First-principles data

At the r²SCAN+rVV10 level, CsCuCl3 (space group P6122) shows a ΔE$_f$ of -1.5 eV/atom.
At the r²SCAN+rVV10 level, CuCd2InS4 (space group I-42m) shows a V/N of 23 Å³ per atom.
At the r²SCAN0 level, monoclinic Li$_2$CO$_3$ (space group #9) shows a net magnetic moment μ of 0.0 Bohr magnetons per atom.
According to r2SCAN meta-GGA, orthorhombic Na$_2$EuO$_3$ (space group #65) has a net magnetic moment μ of 0.8 Bohr magnetons per atom.
At the r²SCAN0 level, orthorhombic PrP$_3$O$_9$ (space group #20) (remark: 4f levels left out) shows a calculated lowest direct bandgap of 8.68 eV.
According to GGA-PBE, rhombohedral MgZrN$_2$ (space group #166) has a V/N of 12 Å³ per atom.
At the r²SCAN+rVV10 level, monoclinic KNaPbCl$_6$ (space group #4) shows a density of 3.31 g/cm³, an energy above the lowest-energy combination of other phases of 19 meV per atom and a cohesive energy of 2.97 eV/atom.
According to r²SCAN+U+rVV10, Cs3Fe2Cl9 (space group P-3m1) has a net magnetic moment μ of 0.0 Bohr magnetons per atom.
According to r²SCAN+U, rhombohedral Ca$_2$YMo$_3$O$_8$ (space group #166) has a density of 4.91 g/cm³ and an energy above the lowest-energy combination of other phases of 36 meV per atom.
At the G₀W₀@r²SCAN, before the exciton level, monoclinic LiBePO$_4$ (space group #7) shows a calculated G0W0 band gap without excitonic effects of 10.18 eV.
According to DD-r²SCANH, BeP2O6 (space group Fdd2) has a calculated E$_{gap}$ of 11.2 eV.
According to r2SCAN meta-GGA, hexagonal Lu$_6$MnTl$_2$ (space group #189) has a density of 10.73 g/cm³, a cohesive energy of 3.94 eV/atom and a total density of states (TDOS) at E$_F$ of 0.472 per eV per atom.
At the HSEsol level, triclinic Ba$_3$Ge$_7$S$_{17}$ (space group #1) shows a calculated lowest direct bandgap of 2.65 eV, a density of 3.77 g/cm³ and an energy above the lowest-energy combination of other phases of 49 meV per atom.
At the HSE06 hybrid DFT level, orthorhombic Ba$_2$YF$_7$ (space group #71) shows a calculated lowest direct bandgap of 8.57 eV.
According to r²SCAN+U, triclinic NiAuF$_6$ (space group #2) has a density of 5.48 g/cm³ and an energy above the lowest-energy combination of other phases of 145 meV per atom.
According to HSE06 hybrid DFT, trigonal Li$_2$SnN$_2$ (space group #164) has a V/N of 10 Å³ per atom.
According to r2SCAN meta-GGA, CsNaCdO2 (space group C2/m) has a calculated lowest direct bandgap of 1.71 eV.
According to r²SCAN+D4, orthorhombic Bi$_3$Sb (space group #36) (without spin polarization) has a V/N of 35 Å³ per atom.
According to GGA-PBE, cubic Nb$_3$Ni$_8$Al$_5$ (space group #221) has a V/N of 13 Å³ per atom.
According to r2SCAN meta-GGA, trigonal BaHg$_2$Sb$_2$ (space group #164) has a calculated E$_{gap}$ of 0.0 eV.
According to GGA-PBE, tetragonal HfGa$_3$ (space group #139) has a net magnetic moment μ of 0.0 Bohr magnetons per atom.
According to r2SCAN meta-GGA, trigonal CoNi$_2$CuAl$_2$ (space group #164) has a V/N of 11 Å³ per atom.
At the r²SCAN+U level, monoclinic NaCrTiO$_4$ (space group #11) shows a net magnetic moment μ of 0.0 Bohr magnetons per atom.
At the r²SCAN+U level, tetragonal TiF$_4$ (space group #139) (without spin polarization) shows a V/N of 12 Å³ per atom.
According to r²SCAN+U+rVV10, Rb2FeI4 (space group P21) has a ΔE$_f$ of -1.2 eV/atom.
At the r²SCAN+rVV10 level, orthorhombic HgO (space group #56) shows a net magnetic moment μ of 0.0 Bohr magnetons per atom.
At the r2SCAN meta-GGA level, hexagonal Rb$_3$P (space group #176) shows a net magnetic moment μ of 0.0 Bohr magnetons per atom.
At the r2SCAN meta-GGA level, hexagonal TiCoGe (space group #189) shows a maximum local magnetic moment of 1.17 μB, a magnetization of 0.00 T, a magnitude of the spin polarization at the Fermi level of 0.0 % and an energy of the lowest non-ferromagnetic order relative to the ferromagnetic state of -81 meV per magnetic atom.
At the r2SCAN meta-GGA level, NbVO5 (space group Cm) shows a V/N of 13 Å³ per atom.
At the r²SCAN+U level, cubic Ba$_3$Mn$_2$O$_5$ (space group #199) shows a maximum local magnetic moment of 3.78 μB, a magnetization of 0.00 T and an energy of the lowest non-ferromagnetic order relative to the ferromagnetic state of -75 meV per magnetic atom.
At the PBE0 level, monoclinic TlLu(CO$_3$)$_2$ (space group #15) shows a ΔE$_f$ of -2.0 eV/atom.
According to r²SCAN+D4, P2I3Cl11 (space group Cm) has a calculated E$_{gap}$ of 2.5 eV.